| Compound | Symmetry | Case | Theory | Result | measured |
|---|---|---|---|---|---|
| Ga3Co3Mn2 | Fmmm, no. 69 | - | r2SCAN | ρ 8.01 g/cc; cohesion energy 3.81 eV/atom; D(E_F) 0.448 per eV per atom | - |
| TiIn2Sn | Pbam | - | r2SCAN | ρ 7.31 g/cc; decomposition energy (negative if stable) 24 meV/atom; cohesion energy 3.37 eV/atom; D(E_F) 0.42 per eV per atom | - |
| ZnCoTiSb2 | Pm, no. 6 | - | r2SCAN+rVV10 | ρ 6.98 g/cc; decomposition energy (negative if stable) 43 meV/atom; cohesion energy 3.82 eV/atom; D(E_F) 0.11 per eV per atom | - |
| RhScSrS4 | Pnma, no. 62 | - | r2SCAN | ρ 4.31 g/cc; decomposition energy (negative if stable) 43 meV/atom; cohesion energy 4.99 eV/atom | - |
| BiY4LaO10 | P-1, no. 2 | non-spin-polarized | r2SCAN+rVV10 | ρ 6.19 g/cc; cohesion energy 6.58 eV/atom | - |
| SnCuW2 | P4/nmm, no. 129 | - | r2SCAN | ρ 13.74 g/cc; decomposition energy (negative if stable) 277 meV/atom; cohesion energy 5.50 eV/atom; D(E_F) 0.25 per eV per atom | - |
| SnRh2ZnO6 | Cm, no. 8 | - | r2SCAN+rVV10 | ρ 7.15 g/cc; decomposition energy (negative if stable) 48 meV/atom; cohesion energy 4.75 eV/atom | - |
| OsScBa4Li2O6F6 | I4/mmm, no. 139 | - | r2SCAN+rVV10 | ρ 6.36 g/cc; decomposition energy (negative if stable) 33 meV/atom; cohesion energy 5.69 eV/atom | - |
| Cr4CoLiS8 | F-43m, no. 216 | - | r2SCAN | ρ 3.60 g/cc; decomposition energy (negative if stable) 21 meV/atom; cohesion energy 4.14 eV/atom; D(E_F) 0.38 per eV per atom | - |
| SnTl4S3 | Cm, no. 8 | - | r2SCAN+rVV10 | ρ 7.25 g/cc; cohesion energy 3.18 eV/atom | SnTl4S3 (tetragonal, P4/ncc): density = 7.84 g/cm³ |
| BSF | P21 | no spin | r2SCAN+rVV10 | ρ 1.95 g/cc; cohesion energy 4.97 eV/atom | - |
| HgCu2Se2 | P2_1/c, no. 14 | - | r2SCAN+rVV10 | ρ 7.77 g/cc; decomposition energy (negative if stable) 31 meV/atom; cohesion energy 3.03 eV/atom | - |